Computed values

Within PBE0, Ga3Al2N3As2 (C2, No. 5) (remark: doubtful: it includes the strain energy of another functional's geometry) is found to have an energy of mixing from Al5N3As2 and Ga5N3As2 in the C2 structure of -37.33 meV/atom.